Calculations on Li2MnSiO4 (lithium manganese silicate) [Cmc21, #36] with r2SCAN+U yield a ρ of 3.15 g/cm^3.